cubic diamond (carbon), Mg-vacancy complex, charge +1, spin 3/2, about C2h symmetry, nucleus: C with 3 C at 1.49 to 1.51 Å and 1 Mg at 2.10 Å, with the most spin, mean of 2 alike by DD-PBE0 on HSE06 geometries (remark: a state with opposed spins is lower; the ground state is unsure) → carbon-13 contact hyperfine coupling 41.7 MHz, ¹³C anisotropic hyperfine parameter b (A∥ = a + 2b) 18.7 MHz, Voronoi spin population of the atom 0.490 electrons
4H-carborundum, complex formed by a F dopant on a C site and a Ti dopant on a Si site, 4H polytype, charge 0, spin 1/2, on the hexagonal site of Si and the quasi-cubic site of C, about Cs symmetry, nucleus: C with 4 Si at 1.89 to 1.93 Å, 3.48 Å from the atom with the most spin, mean of 2 alike by DD-PBE0 on HSE06 geometries → carbon-13 contact hyperfine coupling 27.2 MHz, ¹³C anisotropic hyperfine parameter b (A∥ = a + 2b) 2.86 MHz, Voronoi spin population of the atom 0.035 electrons